DFT results

formula, case, functional, remark, result
reaction Hf(CH3O)(MeCp)(CH3)* → Hf(CH3O)(MeCp)* + CH3* on Si-terminated HfSi(210) (axes b < c < a), -, RPBE//rev-vdW-DF2, -, barrier height from the adsorbed reactant to the transition state 0.98 eV
surface reaction SiH2CH2CHCH2_ads → SiHCH2CHCH2_ads + H_ads on NiSi(010) terminated by both Ni and Si atoms (axis convention b < a < c), -, rev-vdW-DF2, this method missed its lab check, barrier height from the adsorbed reactant to the transition state 0.24 eV
reaction Mo(CH2CHCH2)Cp(CO)2* → Mo(cyclo[CCHCHCHCH])(CH2CHCH2)(CO)2* + H* on Mo(321) precovered with 1.8 (Cp) per nm², cell cross-section 1.67 nm^2, r²SCAN+rVV10//rev-vdW-DF2, "the same calculation in rev-vdW-DF2 missed its lab check on clean surfaces' barriers; an adsorbate's ring lies on the surface, and has nearly left its metal; it may split as it lands", barrier height from the adsorbed reactant to the transition state 0.98 eV
reaction Ti(CH3)* → Ti* + CH3* on Si/Ti-terminated C54-TiSi2(131) (axes a < b < c), -, rev-vdW-DF2, this method missed its lab check, barrier height from the adsorbed reactant to the transition state 0.81 eV
the reaction Al(CH3)2Cl* → Al(CH3)2* + Cl* on Al/Ir-terminated IrAl(110) precovered with 3.9 Al per nm², 1.02 nm² cell, r²SCAN+rVV10//rev-vdW-DF2, the same calculation in rev-vdW-DF2 missed its lab check on clean surfaces' barriers; it may split as it lands, barrier height from the adsorbed reactant to the transition state 0.42 eV
cleavage of Al(CH3)2Cl* into Al(CH3)2* + Cl* on a D0₂₃ ZrAl3(110) slab terminated by Al, -, r²SCAN+rVV10//rev-vdW-DF2, the same calculation in rev-vdW-DF2 missed its lab check, "barrier height from the adsorbed reactant to the transition state 0.15 eV; apparent activation barrier, referenced to the gas-phase reactant -1.47 eV"
reaction Al(N(CH3)2)3* → Al(N(CH3)2)2* + N(CH3)2* on Al/Ni-terminated NiAl(110) precovered with 2.4 Me-amd per nm², "1.64 nm² cell, Me-amd: N,N'-dimethylacetamidinate", rev-vdW-DF2, this method missed its lab check on clean surfaces' barriers; the saddle has no imaginary mode on a rigid slab, "barrier height from the adsorbed reactant to the transition state 0.95 eV; transition-state destabilization relative to the clean surface, both energies referenced to the gas (positive = less stable) 1.42 eV"
the reaction SiClF* → SiCl* + F* on Si-terminated ZrSi2(021) (axes c < a < b), -, r²SCAN+rVV10//rev-vdW-DF2, the same calculation in rev-vdW-DF2 missed its lab check, barrier height from the adsorbed reactant to the transition state 0.77 eV
elementary step Cu(CH3N(CH3)CH2C(CH3)O)* → Cu* + CH3N(CH3)CH2C(CH3)O* on θ-CuAl2(101) with Al/Cu termination, -, optB88-vdW//rev-vdW-DF2, "the same calculation in rev-vdW-DF2 missed its lab check; the saddle has no imaginary mode on a rigid slab; the barrier may be too low, as DFT didn't follow the whole path; an earlier saddle may be higher", barrier height from the adsorbed reactant to the transition state 0.49 eV
reaction Ru(EtCp)(dmpd)* → Ru(CH3C(CH2)CHC(CH2)CH2)(EtCp)* + H* on Ru(10-15) precovered with 1.2 dmpd per nm², "1.69 nm² cell, dmpd: 2,4-dimethylpentadienyl", r²SCAN+rVV10//rev-vdW-DF2, the same calculation in rev-vdW-DF2 missed its lab check on clean surfaces' barriers, "barrier height from the adsorbed reactant to the transition state 0.60 eV; apparent activation barrier, referenced to the gas-phase reactant -2.09 eV"
the reaction AlH(CH3)2* → Al(CH3)2* + H* on Al-terminated RuAl(100) precovered with 22.3 Ru per nm², 1.07 nm² cell, RPBE//rev-vdW-DF2, a bond is so stretched that an adsorbate may be little more than its pieces; the program warned about an electronic state; an adsorbed state may be short-lived; it may split as it lands; the layer has a lower arrangement that the search missed; the layer is metastable; the top lies below the separated reactants or products, barrier height from the adsorbed reactant to the transition state 0.06 eV
dissociation of adsorbed cyclo[CH(SiH)CHCHCHCH] into adsorbed cyclo[CH(Si)CHCHCHCH] and adsorbed H on the Mo/Si-terminated tetragonal MoSi2(110) slab, -, rev-vdW-DF2, this method missed its lab check, barrier height from the adsorbed reactant to the transition state 0.61 eV
"SiH2Cl2* → SiHCl2* + H* on Ni-precovered, Si-terminated NiSi2(111) (15.6 Ni/nm²)", cell cross-section 1.15 nm^2, RPBE//rev-vdW-DF2, an adsorbed state may be short-lived; it may split as it lands; the top lies below the separated reactants or products, barrier height from the adsorbed reactant to the transition state 0.08 eV
splitting of surface-bound CH3CH2OH into surface-bound CH3CHOH and H on the iridium (111) surface already carrying 1.9 ethylcyclopentadienyl ligands per square nanometer, cell cross-section 1.61 nm^2, rev-vdW-DF2, this method missed its lab check on clean surfaces' barriers, barrier height from the adsorbed reactant to the transition state 0.68 eV; transition-state energy relative to the separately adsorbed products 0.71 eV
reaction Si2Cl6* → 2 SiCl3* on Si-terminated PtSi(011) (axes b < a < c) precovered with 15.8 Si per nm², cell cross-section 1.58 nm^2, rev-vdW-DF2, this method missed its lab check on clean surfaces' barriers; the search may have missed a lower arrangement of the layer; DFT didn't follow the whole path, "barrier height from the adsorbed reactant to the transition state 0.66 eV; apparent activation barrier, referenced to the gas-phase reactant 0.06 eV"
reaction Ti(CH3CH(CH2)CH3)CpCl2* → TiCpCl2* + CH3CH(CH2)CH3* on Al-terminated γ-TiAl(110), -, r²SCAN+rVV10//rev-vdW-DF2, "the same calculation in rev-vdW-DF2 missed its lab check; a lower path, on which other bonds change too, may exist; the slab's lower magnetic state isn't used", barrier height from the adsorbed reactant to the transition state 0.97 eV
reaction Si2Cl6* → 2 SiCl3* on Ni-terminated δ-Ni2Si(100) (axes b < a < c) precovered with 1.9 PF3 per nm², cell cross-section 1.05 nm^2, optB88-vdW//rev-vdW-DF2, "the same calculation in rev-vdW-DF2 missed its lab check on clean surfaces' barriers; close to its periodic image, so may depend on the cell's size; only an estimate, as no saddle converged", barrier height from the adsorbed reactant to the transition state 0.69 eV; transition-state energy relative to the separately adsorbed products 2.73 eV
reaction Rh(MeCp)(chd)* → Rh(cyclo[C(CH2)CHCHCHCH])(chd)* + H* on Rh(211) precovered with 11.2 H per nm², "1.78 nm² cell, chd: 1,3-cyclohexadiene", RPBE//rev-vdW-DF2, "an adsorbate's ring lies on the surface, and has nearly left its metal; the saddle has no imaginary mode on a rigid slab; the reactant is unbound in this method, so this means little", barrier height from the adsorbed reactant to the transition state 0.81 eV
the reaction SiH3N(CH3)2* → N(CH3)2* + SiH3* on Si-terminated TaSi2(10-12) precovered with 3.9 N(CH3)2 per nm², 1.53 nm² cell, RPBE//rev-vdW-DF2, "an adsorbed state may be short-lived; it may split as it lands; the barrier may be far too high, as the path may not begin at the reactant's lowest pose; the layer rearranges into a higher form than its reference, and a lower one may exist; a lower path, on which other bonds change too, may exist; the reactant is unbound in this method, so this means little", barrier height from the adsorbed reactant to the transition state 2.00 eV
the reaction AlH3(N(CH3)3)* → AlH3* + N(CH3)3* on Al/Co-terminated CoAl(110) precovered with 3.3 CH2CHCH2 per nm², 0.91 nm² cell, RPBE//rev-vdW-DF2, "only an estimate, as no saddle converged; the top lies below the separated reactants or products", "barrier height from the adsorbed reactant to the transition state -0.04 eV; apparent activation barrier, referenced to the gas-phase reactant -1.36 eV"
MoOBr3(ads) → MoOBr2(ads) + Br(ads) on Si-terminated Mo5Si3(110), -, RPBE//rev-vdW-DF2, "the barrier may be too low, as DFT didn't follow the whole path", barrier height from the adsorbed reactant to the transition state 0.22 eV
"SiH2I2* → SiH2I* + I* on O-precovered, Si-terminated Mo3Si(110) (17.0 O/nm²)", cell cross-section 1.35 nm^2, rev-vdW-DF2, "this method missed its lab check on clean surfaces' barriers; the surface itself rearranges; the layer rearranges into a lower form than its reference; it may split as it lands; the layer has a lower arrangement that the search missed; counts from the reactant's rearranged layer; the top may be too high, as its layer is in a higher form than the reactant's; the search may have missed a lower arrangement of the layer; may include a further rebuilding of the surface; only an estimate, as no saddle converged", barrier height from the adsorbed reactant to the transition state 1.38 eV
elementary reaction SiHCH3* → CH3* + SiH* on the Sc–Si termination of ScSi(010) (indices for a cell with c < a < b), -, r²SCAN+rVV10//rev-vdW-DF2, the same calculation in rev-vdW-DF2 missed its lab check, barrier height from the adsorbed reactant to the transition state 0.55 eV
the reaction Ta(HI)(NH)I4* → Ta(NH)I4* + HI* on N-terminated ε-TaN(10-11), -, rev-vdW-DF2, this method missed its lab check; further bonds break past the saddle, barrier height from the adsorbed reactant to the transition state 0.01 eV
"AlI3* → AlI2* + I* on Br-precovered, Al-terminated Al3Ti(110) (8.6 Br/nm²)", cell cross-section 1.4 nm^2, optB88-vdW//rev-vdW-DF2, "the same calculation in rev-vdW-DF2 missed its lab check on clean surfaces' barriers; the surface itself rearranges; the layer rearranges into a lower form than its reference; an adsorbed state may be short-lived; it may split as it lands; the layer has a lower arrangement that the search missed; counts from the reactant's rearranged layer; the top may be too high, as its layer is in a higher form than the reactant's; may include a further rebuilding of the surface", barrier height from the adsorbed reactant to the transition state 1.64 eV
SiH2Cl2* dissociation to SiHCl2* + H* on the (112) face of Si-terminated tetragonal WSi2 carrying 4.0 N(CH3)2 per nm², cell cross-section 1.24 nm^2, r²SCAN+rVV10//rev-vdW-DF2, "the same calculation in rev-vdW-DF2 missed its lab check on clean surfaces' barriers; the barrier may be too high, as the path starts above the reactants' lowest state", "barrier height from the adsorbed reactant to the transition state 0.82 eV; transition-state energy relative to the separately adsorbed products 1.48 eV; apparent activation barrier, referenced to the gas-phase reactant 0.44 eV"
the reaction SiCl3OC(CH3)(CHC(CH3)(O))* → acac* + SiCl3* on Co/Si-terminated CoSi2(110), acac: acetylacetonate, rev-vdW-DF2, "this method missed its lab check; a lower, chelated state may have been missed; only an estimate, as no saddle converged", barrier height from the adsorbed reactant to the transition state 0.52 eV
decomposition of Rh(CH2CHCH2)(CO)2* to Rh(CH2CHCH)(CO)2* + H* over Al/Rh-terminated RhAl(110) in the presence of coadsorbed CH2CHCH2 (2.0 nm⁻²), cell cross-section 1.01 nm^2, rev-vdW-DF2, this method missed its lab check on clean surfaces' barriers, "barrier height from the adsorbed reactant to the transition state 1.00 eV; apparent activation barrier, referenced to the gas-phase reactant -1.82 eV; transition-state destabilization relative to the clean surface, both energies referenced to the gas (positive = less stable) 0.04 eV"
reaction Hf(N(CH3)2)3(NH3)* → Hf(N(CH3)2)3(NH2)* + H* on Hf/N-terminated HfN(100), -, optB88-vdW//rev-vdW-DF2, "the same calculation in rev-vdW-DF2 missed its lab check; the barrier may be too low, as DFT didn't follow the whole path", barrier height from the adsorbed reactant to the transition state 0.28 eV
dissociation of adsorbed SiH2Cl2 into adsorbed SiHCl2 and adsorbed H on the Si-terminated (011) surface of IrSi (b < a < c setting) precovered with 19.1 Ir per nm², cell cross-section 1.57 nm^2, optB88-vdW//rev-vdW-DF2, the same calculation in rev-vdW-DF2 missed its lab check on clean surfaces' barriers; the surface itself rearranges; it may split as it lands; the saddle is mainly another motion than the bond's breaking, barrier height from the adsorbed reactant to the transition state 0.09 eV
CH2CHCH(ads) → CH2CCH(ads) + H(ads) on Al-terminated Ni2Al3(10-11), -, rev-vdW-DF2, this method missed its lab check, barrier height from the adsorbed reactant to the transition state 1.18 eV